Calculated properties

harmonic transition-state theory on r2SCAN+rVV10//rev-vdW-DF2 predicts that the reaction SiH4* + F* → SiH3* + HF* on Mo(111) (remark: the same calculation in rev-vdW-DF2 missed its lab check on barriers; the barrier may be far too high, as the path may not begin at the reactant's lowest pose; probably too high; only an estimate, as no saddle converged) has a log10 of the forward rate coefficient in s⁻¹ per surface site at 200 °C, for unit coverages of the reactants of 8.3, a log10 of the forward rate coefficient in s⁻¹ per surface site at 300 °C, for unit coverages of the reactants of 9.1, a log10 of the forward rate coefficient in s⁻¹ per surface site at 400 °C, for unit coverages of the reactants of 9.6 and a log10 of the site-normalized backward rate constant in s⁻¹ at unit coverages, 300 °C of 6.0.
harmonic transition-state theory on r2SCAN+rVV10//rev-vdW-DF2 gives the reaction SiH3I* → SiH3* + I* on Si-terminated NiSi2(111) (remark: the same calculation in rev-vdW-DF2 missed its lab check on barriers) a log10 of the forward rate coefficient in s⁻¹ at 200 °C of 8.4, a log10 of the forward rate coefficient in s⁻¹ at 300 °C of 9.0, a log10 of the forward rate coefficient in s⁻¹ at 400 °C of 9.4, a log10 of the site-normalized backward rate constant in s⁻¹ at unit coverages, 300 °C of -1.3 and a log₁₀ of the surface reaction probability per collision from the gas phase at 300 °C of -3.6.
harmonic transition-state theory on optB88-vdW//rev-vdW-DF2 gives the bond scission step CF3C(O)CHC(CF3)O* → CF2C(O)CHC(CF3)O* + F* on Cu(111) (hfac: hexafluoroacetylacetonate) (remark: the same calculation in rev-vdW-DF2 missed its lab check on barriers) a log10 of the forward rate coefficient in s⁻¹ at 200 °C of 3.8, a log10 of the forward rate coefficient in s⁻¹ at 300 °C of 5.3, a log10 of the forward rate coefficient in s⁻¹ at 400 °C of 6.4 and a log10 of the site-normalized backward rate constant in s⁻¹ at unit coverages, 300 °C of 6.3.
harmonic transition-state theory on RPBE//rev-vdW-DF2 predicts that the reaction Hhfac* → hfac* + H* on Ru(0001) (Hhfac: hexafluoroacetylacetone (enol), hfac: hexafluoroacetylacetonate) has a log10 of the forward rate coefficient in s⁻¹ at 200 °C of 6.3, a log10 of the forward rate coefficient in s⁻¹ at 300 °C of 7.5, a log10 of the forward rate coefficient in s⁻¹ at 400 °C of 8.4, a log10 of the site-normalized backward rate constant in s⁻¹ at unit coverages, 300 °C of 3.1 and a log₁₀ of the surface reaction probability per collision from the gas phase at 300 °C of -10.9.